Sn3TaS2Se6 [P3m1, #156], neutral point defect V(Se) (site 1 of 6), 48-atom host supercell
functional: r²SCAN
remark: doubtful: the average over energy may be far from the value at the Fermi level itself, and can even change the other way
density of states within about 0.4 eV of the Fermi energy: 0.144 states/eV per atom

zirconium oxide [P42/nmc, #137], point defect Gd(Zr), 1 out of 8
functional: PBEsol+SOC
net μ_spin per cell: 5.959 Bohr magnetons
largest on-site spin moment: 6.612 Bohr magnetons
max. abs. orbital moment on a single atom: 0.027 Bohr magnetons

AlGa7Te2Se6 [P3m1, #156], point defect In(Ga) (site 3 of 7), 1 out of 28
functional: HSE06+D3(BJ)
calculated widest band gap in the vicinity of the Fermi level: 1.308 eV
calculated HOMO-LUMO energy gap ΔEHL: 1.308 eV

Al2AuZr [Cmcm, #63], (100) surface, 10.2 Å thick film
functional: r²SCAN
surface energy σ: 1.72 J/m2

SnLa4SbSe2 [P2/m, #10], neutral point defect V(La) (next to 1 Sb, 3 Se and 2 Sn), supercell size: 32 atoms, reference: pure elements
functional: HSE06
remark: doubtful: it includes the strain energy of another functional's geometry
E_f: 4.06 eV

Bi2AuSb [R-3m, #166]
functional: HSE12
density of states within about 0.4 eV of the Fermi energy: 0.391 states/eV per atom

CoFe5Si2 [P-4m2, #115], point defect Ni(Co), 1 out of 4
functional: r²SCAN
a-axis lattice constant: 3.980 Å
cell length c: 5.569 Å
mean dopant–neighbour distance over the 8 closest atoms: 2.441 Å
relative change in volume per atom: 0.236 %

ZnCd5S5Se [Cm, #8]
functional: r²SCAN
E_f: -0.83 eV per atom

Mo5Nb4Ta [P4/mmm, #123], (110) surface, 9.0 Å thick film
functional: r²SCAN
average nearest-neighbor distance: 2.722 Å
geometric slab thickness excluding atomic radii: 6.734 Å
minimum distance between any two atoms: 2.701 Å

wurtzite-stannite SnHgAg2Se4, point defect Al(Sn), 1 out of 4
functional: r²SCAN
a-axis lattice constant: 8.346 Å
b: 7.488 Å
cell length c: 7.070 Å
mean dopant–neighbour distance over the 4 closest atoms: 2.404 Å
relative change in volume per atom: -2.020 %

Hg3S2Te [Cc, #9], (010) surface, 19.4 Å thick film
functional: HSE06
conduction band minimum below the vacuum level: 4.90 eV

AgAuSc [I4mm, #107], (110) surface, 5.0 Å thick film
functional: r²SCAN
average nearest-neighbor distance: 2.801 Å
geometric slab thickness excluding atomic radii: 2.520 Å
minimum distance between any two atoms: 2.769 Å

BiO2 [C2/c], (110) surface, 15.4 Å film
functional: r²SCAN+D3(BJ)
workfunction: 5.39 eV

In3AuPd4 [P4/mmm, #123]
functional: r²SCAN
density of states within about 0.4 eV of the Fermi energy: 0.351 states/eV per atom

GaAl2Mn3Sc6C3 [C2/m, #12]
functional: PBEsol
cell volume per atom: 14.8 Å³/atom

TiZrTe4 [P2/m, #10], point defect S(Te) (next to 1 Ti and 2 Zr), 1 out of 16
functional: r²SCAN+D3(BJ)
density of states within about 0.4 eV of the Fermi energy: 0.377 states/eV per atom

Ru2EuP2 [I4/mmm, #139], neutral point defect P(Ru), supercell size: 25 atoms, reference: pure elements
functional: PET-OMat-S (machine-learned potential)
E_f: 2.64 eV

Al2Ag2Co [I4mm, #107], point defect Cd(Al) (12-fold site), 1 out of 10
functional: PBEsol
density of states within about 0.4 eV of the Fermi energy: 0.491 states/eV per atom
largest on-site spin moment: 0.000 Bohr magnetons

V5O12 [P1], Ti substituting for V (site 5 of 5), 20% Ti
functional: TM
net μ_spin per cell: 0.000 Bohr magnetons
largest on-site spin moment: 0.000 Bohr magnetons

SnBa5S6 [C2/m, #12]
functional: PBEsol
remark: doubtful
effective mass of electrons: 0.45 mₑ

Zr4C2SiSn [P-6m2, #187]
functional: LDA
density of states within about 0.4 eV of the Fermi energy: 0.368 states/eV per atom

AlGa4Ni5 [P4/mmm, #123], (110) surface, 8.2 Å thick film
functional: HSE12s
calculated energy band gap: 0.00 eV

Pt3Ag7, (110) film, about 9 Å thick ({111} on the underlying cubic axes)
functional: BEEF-vdW
density of states within about 0.2 eV of the Fermi energy: 0.501 states/eV per atom

HfMo2N3 [P6322], neutral O interstitial, 36-atom cell
functional: HSE06
density of states within about 0.4 eV of the Fermi energy: 0.236 states/eV per atom